{"formula": "reaction Ir(MeCp)(cod)* → Ir(cyclo[C(CH2)CHCHCHCH])(cod)* + H* on Ir(111) precovered with 0.6 (MeCp) per nm²", "case": "1.61 nm² cell, cod: 1,5-cyclooctadiene", "xc": "optB88-vdW//rev-vdW-DF2", "remark": "the same calculation in rev-vdW-DF2 missed its lab check on clean surfaces' barriers; it binds differently on the clean surface", "ΔETS relative to the clean surface (gas-phase reference for both) [eV]": 0.22}
{"formula": "reaction Si3H8* + Cl* → SiH3SiH2SiH2* + HCl* on Si-terminated C54-TiSi2(111) precovered with 10.3 Cl per nm²", "case": "1.36 nm² cell", "xc": "rev-vdW-DF2", "remark": "this method missed its lab check on clean surfaces' barriers; the layer has a lower arrangement that the search missed; the barrier may be too high, as the path starts above the reactants' lowest state; the surface itself rearranges; may include a further rebuilding of the surface; it binds differently on the clean surface", "ΔETS relative to the clean surface (gas-phase reference for both) [eV]": 2.65}
{"formula": "HCl* dissociation into Cl* and H* on CO-covered Rh(111) (CO coverage 7.9 nm⁻²)", "case": "1.01 nm² cell", "xc": "r2SCAN+rVV10//rev-vdW-DF2", "remark": "the same calculation in rev-vdW-DF2 missed its lab check on clean surfaces' barriers; the slab's lower magnetic state isn't used; the clean surface's value is doubtful", "ΔETS relative to the clean surface (gas-phase reference for both) [eV]": 0.15}
{"formula": "reaction H2* → 2 H* on Ni/Si-terminated NiSi(111) precovered with 2.6 Si per nm²", "case": "1.16 nm² cell", "xc": "optB88-vdW//rev-vdW-DF2", "remark": "the same calculation in rev-vdW-DF2 missed its lab check on clean surfaces' barriers; it binds differently on the clean surface", "ΔETS relative to the clean surface (gas-phase reference for both) [eV]": 0.33}
{"formula": "reaction Mo(CH2CHCH2)Cp(CO)2* → Mo(CH2CHCH2)(CO)2* + (Cp)* on Mo(110) precovered with 4.6 H per nm²", "case": "1.75 nm² cell", "xc": "RPBE//rev-vdW-DF2", "remark": "DFT didn't follow the whole path; the clean surface's value is doubtful", "ΔETS relative to the clean surface (gas-phase reference for both) [eV]": 0.62}
{"formula": "elementary step Si2H6* → SiH3SiH2* + H* on the Si termination of tetragonal MoSi2(112) at 19.4 nm⁻² Mo precoverage", "case": "1.24 nm² cell", "xc": "optB88-vdW//rev-vdW-DF2", "remark": "the same calculation in rev-vdW-DF2 missed its lab check on clean surfaces' barriers; the surface itself rearranges; the layer rearranges into a lower form than its reference; only an estimate, as no saddle converged; it binds differently on the clean surface", "ΔETS relative to the clean surface (gas-phase reference for both) [eV]": -3.18}
{"formula": "surface reaction Ni(CH2CHCH2)(ads) → Ni(CH2CHCH)(ads) + H(ads) on NiAl(110) (Al/Ni termination, Al precoverage 12.8 nm⁻²)", "case": "0.94 nm² cell", "xc": "optB88-vdW//rev-vdW-DF2", "remark": "the same calculation in rev-vdW-DF2 missed its lab check on clean surfaces' barriers; the barrier may be too high, as the path starts above the reactants' lowest state; the surface itself rearranges; the barrier may be too low, as DFT didn't follow the whole path; it binds differently on the clean surface", "ΔETS relative to the clean surface (gas-phase reference for both) [eV]": -0.77}
{"formula": "the reaction RuCl2(CO)2* → RuCl2(CO)* + CO* on Ru(0001) precovered with 4.9 I per nm²", "case": "1.02 nm² cell", "xc": "rev-vdW-DF2", "remark": "this method missed its lab check on clean surfaces' barriers; the barrier may be too low, as DFT didn't follow the whole path; it binds differently on the clean surface", "ΔETS relative to the clean surface (gas-phase reference for both) [eV]": 2.36}
{"formula": "reaction HCl* → Cl* + H* on Al-terminated θ-CuAl2(001) precovered with 5.5 Cl per nm²", "case": "1.46 nm² cell", "xc": "r2SCAN+rVV10//rev-vdW-DF2", "remark": "the same calculation in rev-vdW-DF2 missed its lab check on clean surfaces' barriers; the clean surface's value is doubtful", "ΔETS relative to the clean surface (gas-phase reference for both) [eV]": 0.37}
{"formula": "reaction SiCH3* → CH3* + Si* on Co/Si-terminated CoSi(100) precovered with 7.7 O per nm²", "case": "1.17 nm² cell", "xc": "r2SCAN+rVV10//rev-vdW-DF2", "remark": "the same calculation in rev-vdW-DF2 missed its lab check on clean surfaces' barriers; the layer has a lower arrangement that the search missed; the surface itself rearranges; the energy of spin polarization is rev-vdW-DF2's; counts from the reactant's rearranged layer; the slab's lower magnetic state isn't used", "ΔETS relative to the clean surface (gas-phase reference for both) [eV]": 0.23}